Simulation summary

When a neutral Cu vacancy defect in Ag2CuNbTe4 in P-42m, #111 (in the copper-rich limit) is calculated with r2SCAN+rVV10, the formation enthalpy is 1.00 eV.
We ran DD-r2SCANH with spin-orbit coupling on CsTaS3 in Cmc21, #36 and found that its calculated energy band gap is 1.54 eV.
We ran r2SCAN on Ca2CuO2Cl in R-3m, #166 and found that its E_f is -2.44 eV per atom.
We ran HSE06 on KSrHfTaN4 in P4/nmm and found that its calculated direct gap Eg^dir is 1.73 eV.
We ran r2SCAN on Rb2PuO4 in I4/mmm, #139 and found that its highest magnetic moment on any atom is 1.90 Bohr magnetons and its spontaneous magnetization is 0.00 T.
We ran r2SCAN on InAl(PO4)2 in C2/m, #12 and found that its G-modulus is 80 GPa and its E-modulus is 195 GPa.
We ran r2SCAN on Sr4Ru7Sb8 in C2/m, #12 and found that its magnetization M is 0.00 μB/atom.
We ran r2SCAN-L on TiRh3Al2 in Cmme, #67 and found that its crystal density is 8.16 g/cm^3.
When Bi4NiPd8Te6 in P3m1, #156 is calculated with r2SCAN, the magnetization M is 0.00 μB/atom.
When the (221) surface of B2 NiGa in Pm-3m (no spin) is calculated with r2SCAN, the work function Φ is 4.70 eV.
When InAl2N3 in Cmc21, #36 is calculated with r2SCAN+rVV10, the volume is 11.8 Å³ per atom.
We ran r2SCAN+rVV10 on Li6Mg5Ni14Cu4Bi16 in R-3m and found that its E_f is -0.11 eV per atom.
When Co3Pt in Amm2 is calculated with r2SCAN, the magnetization M is 1.50 μB/atom.
When Be2SeS in P63mc, #186 is calculated with HSE06, the calculated direct gap Eg^dir is 5.24 eV and the energy relative to competing phases is 21 meV per atom.
We ran r2SCAN on Hf5Cd2B8 in P-3m1, #164 and found that its volume is 12.2 Å³ per atom.
We ran r2SCAN on the (001) surface of Li4Cu2SbAsS8 in P-4 and found that its surface energy σ is 0.53 J m-2.